Computed values

compound  symmetry  system  measured  theory  remark  result
yttrium silver sulfide (YAgS2)  P3m1  -  -  PET-MAD-S 1.6+D3(BJ) (machine-learned potential)  -  V/N 23 Å^3/atom
In3GaN2As2  P3m1  -  -  r2SCAN  -  crystal density 6.097 g/cm^3; mean nearest-neighbour (NN) spacing 2.268 Å; lattice parameter a 3.830 Å; lattice parameter c 12.69 Å; N-site bond length averaged over the 4 nearest neighbours 2.251 Å
A-gadolinium sesquioxide  -  under biaxial strain of -1.2% in the (10-10) plane  unstrained Gd2O3 (phase not stated): density 7.407 g/cm³ (powder, 288 K, printed as relative density)  PBEsol  -  lattice parameter c 5.764 Å; crystal density 8.772 g/cm^3; mean nearest-neighbour (NN) spacing 2.289 Å; minimum distance from O to its nearest neighbors 2.227 Å; maximum distance from O to its first-shell neighbors 2.637 Å; relative change in the (10-10) interplanar spacing 1.530 %
ordered Mg0.75Hg0.25Te  P-43m  at p = 2 GPa  -  PBEsol  without LO-TO splitting  top zone-centre optical mode 280 cm^-1